Computed values

AuO (P21/c), S substituting for O, 1 in 16 by PBE0 => theoretical largest E_g near the Fermi energy 1.537 eV, theoretical energy gap between occupied and unoccupied states 1.537 eV
ordered Ga0.75Al0.25Se (P63mc, no. 186) by r2SCAN+D3(BJ) => theoretical largest E_g near the Fermi energy 1.493 eV, theoretical energy gap between occupied and unoccupied states 1.493 eV
Ca2AgGaN (P21/m, no. 11), (010)-oriented surface, 7.2 Å film by DFT (PBEsol) => density of states within about 0.2 eV of the Fermi energy 0.330 states/eV per atom
Mo5Ag (P2/m, no. 10), (100)-oriented surface, 8.0 Å film by r2SCAN+SOC => theoretical band gap E_g 0.0 eV
D8m Mo5Si3, Ge replacing Si (next to 8 Mo and 2 Si), 1 in 18 by r2SCAN meta-GGA => density of states within about 0.4 eV of the Fermi energy 0.611 states/eV per atom
Ba2GeBi5 (I4mm, no. 107), neutral Ge vacancy, 32-atom cell, from the pure elements by HSE06 hybrid DFT (remark: doubtful: it includes the strain energy of another functional's geometry) => formation energy -0.4 eV
Mg3H4Si2O9 (P31m, no. 157), 2D form, 1 layer by r2SCAN+rVV10 => cleavage energy E_cl 0.6 J m-2
Sn3Ge2Si7 (Pm) by PBE0 => theoretical largest E_g near the Fermi energy 1.430 eV, theoretical energy gap between occupied and unoccupied states 1.430 eV
Ru5Si3 (Pbam, no. 55), Co replacing Ru (next to 7 Ru and 6 Si), 1 in 20 by AM05 => density of states within about 0.4 eV of the Fermi energy 0.776 states/eV per atom
PtAl5 (I4/mcm, no. 140) by r2SCAN meta-GGA => cell parameter a 6.362 Å, unit cell dimension c 9.932 Å
MgZn5Se4Te2 (P31m, no. 157), As replacing Se (site 1 of 2), 1 in 12 by MACE-MPA-0 (machine-learned potential) => ΔE_sub 1.6 eV
ZnSiO3 (R3m, no. 160), (11-20)-oriented surface, 9.4 Å film by r2SCAN meta-GGA => mean nearest-neighbor separation 1.742 Å, vertical distance between the film's topmost and bottommost nuclei 8.983 Å, minimum nearest-neighbour distance 1.596 Å
W2SO5 (P4mm, no. 99) by revTPSS (remark: doubtful: it includes the strain energy of another functional's geometry) => enthalpy of formation -1.6 eV atom⁻¹
La2AlGaO6 (P21/c) by AM05 => theoretical band gap E_g 3.9 eV
LiNiH3 (Pm-3m, no. 221), neutral H vacancy, 40-atom cell by r2SCAN+rVV10 (remark: doubtful) => density of states within about 0.4 eV of the Fermi energy 0.167 states/eV per atom
Mo6BiSe8 (R-3), Br substituting for Se (4-fold site), 1 in 16 by OFR2 (remark: doubtful: it includes the strain energy of another functional's geometry) => ΔE_sub 0.1 eV
ordered Mg0.5Zn0.5La2 (P4/mmm, no. 123), Sn replacing Mg, 1 in 4 by MS0 (remark: doubtful: it includes the strain energy of another functional's geometry) => ΔE_sub -1.3 eV
CdAt2 (R-3m, no. 166), 2D form, 2 layers by HSE06+D3 => theoretical minimum direct band gap 2.564 eV, hole conductivity effective mass (directional harmonic mean) 0.585 m₀
LaRhSi (P213), (001) surface, 12.7 Å film by HSE06 hybrid DFT (remark: doubtful: it includes the strain energy of another functional's geometry) => γ_surf 1.4 J m-2
Ag4Cu (P4/nmm, no. 129), (110)-oriented surface, 8.1 Å film by DFT (PBEsol) (remark: doubtful) => density of states within about 0.2 eV of the Fermi energy 0.237 states/eV per atom
Ge (P43212, no. 96), substitutional Br (site 1 of 2), 1 in 48 by DFT-LDA (remark: doubtful: it includes the strain energy of another functional's geometry) => ΔE_sub 0.8 eV
monoclinic Pt3Si, (110)-oriented surface, 9.1 Å film by HISS (remark: doubtful: it includes the strain energy of another functional's geometry) => γ_surf 1.7 J m-2
RhPt3 (P4/mmm, no. 123), (110)-oriented surface, 7.8 Å film by MACE-MPA-0 (machine-learned potential) => γ_surf 2.0 J m-2
NbCoP (Pnma), (010) surface, 7.1 Å film by vdW-DF-cx => E_vac − E_F 4.1 eV